Computed values

perovskite SrTiO$_3$ with 1 substitutional Ti_Sr and 1 V_Sr in 8 formula units, minimum-energy configuration among those sampled, fully optimized, P1 symmetry, a ≤ b ≤ c in pseudocubic notation, monodomain, clamped-cell response at 0 K
functional: DFT (PBEsol)
remark: the same calculation in r2SCAN+rVV10 missed its lab check; functionals give different space groups; the cell is polar, so this may be a frozen ferroelectric's response; omits the quantum motion that keeps real SrTiO3 non-polar
lowest principal static dielectric constant: 24.6
intermediate principal value of the static permittivity tensor: 56.4
ε$_{static}$ (largest eigenvalue): 102